Calculations on a (001)-oriented surface of zirconium silver silicide ZrAg2Si2 [I4/mmm] with DFT-r2SCAN yield a WF of 3.72 eV.
Calculations on a (310)-oriented surface of titanium tantalum boride TiTa2B2 [P4/mbm] with DFT-r2SCAN yield a WF of 4.23 eV.
With DFT-PBEsol, we obtain for the (312) surface of Hf2Si [I4/mcm] a WF of 3.88 eV.
Calculations on a (10-13)-oriented surface of thallium tin telluride TlSnTe2 [P-3m1] with r2SCAN+rVV10 yield a WF of 4.54 eV.
With DFT-r2SCAN, we obtain for a (201)-oriented surface of hafnium tantalum carbide HfTaC [Pnma] a WF of 4.03 eV.
With DFT-r2SCAN, we obtain for a (101)-oriented surface of tantalum vanadium carbide TaVC [P21/m] a WF of 3.94 eV.
With DFT-PBEsol, we obtain for Ti3C2N (010) [Immm] a WF of 3.80 eV.
With DFT-r2SCAN, we obtain for the (100) surface of B2 ZrRu [Pm-3m] a WF of 3.34 eV.
With r2SCAN+rVV10, we obtain for a (001)-oriented surface of lanthanum thorium nitride LaTh4N5 [I4/m] a WF of 2.52 eV.
With DFT-r2SCAN, we obtain for D03 Fe3Co (210) [Fm-3m] a WF of 4.22 eV.
Calculations on a (102)-oriented surface of iron cobalt silicide Fe4CoSi [P4/mmm] with DFT-r2SCAN yield a WF of 4.41 eV.
Calculations on the (101) surface of Ba6Pd [Pnma] with DFT-r2SCAN yield a WF of 2.33 eV.
Calculations on La5Sb4S (001) [I4/m] with r2SCAN+rVV10 yield a WF of 3.40 eV.
Measurements on Cr3B4 (Immm) find a work function of 3.14 eV (298 K). With DFT-r2SCAN, we obtain for a (015)-oriented surface of chromium boride Cr3B4 [Immm] a WF of 4.87 eV.
With DFT-r2SCAN, we obtain for the (11-21) surface of Zr6N [P-31m] a WF of 3.76 eV.
Calculations on a (102)-oriented surface of Hf4NiGa intermetallic [P4/mcc] with DFT-r2SCAN yield a WF of 3.66 eV.
Calculations on a (10-11)-oriented surface of iron aluminum germanide Fe3AlGe [R-3m] with DFT-r2SCAN yield a WF of 4.51 eV.
Calculations on a (10-10)-oriented surface of Zr5Sn3 intermetallic [P63/mcm] with DFT (LDA) yield a WF of 4.54 eV.
With DFT-r2SCAN, we obtain for a (001)-oriented surface of Sc2Co2Al intermetallic [Immm] a WF of 2.54 eV.
Calculations on a (201)-oriented surface of tantalum nickel boride Ta4NiB [P4/mcc] (spin-restricted) with DFT-r2SCAN yield a WF of 3.96 eV.
Calculations on a (0001)-oriented surface of barium aluminum iodide Ba2Al2I [P63/mmc] with DFT-r2SCAN yield a WF of 3.36 eV.
With DFT-r2SCAN, we obtain for a (110)-oriented surface of BaZn3Sn intermetallic [I4mm] a WF of 3.30 eV.
With DFT-r2SCAN, we obtain for the (-211) surface of Pd13Al2 [P-1] a WF of 5.06 eV.
With r2SCAN+rVV10, we obtain for a (111)-oriented surface of HfPd5 intermetallic [Cmmm] a WF of 4.54 eV.